DFT results

Formula  Case  Method  Remark  Harmonic frequency [cm-1]
otherwise H-covered Si(110)  band of the symmetric Si-H stretch of SiH2 bonded to Cl and Si (one mode per cell) at the reacting site after the step SiH2Cl2(g) → SiH2Cl* + Cl* (at two bonded surface atoms (bare Si and bare Si)), 1.3 nm² cell  GGA-PBEsol  the product may have lower forms  2137